Simulation summary

formula & space group & system & method & result \\
\hline
InAl$_{5}$As$_{6}$ & P$\bar{3}$m1 & - & RPBE & average DOS within approximately ±0.4 eV of the Fermi level 0.300 states/eV per atom \\
(001)-oriented cotunnite-type BaCl$_{2}$ surface & - & slab thickness = 9.4 Å & PBEsol+D3 & calculated electronic band gap 5.24 eV \\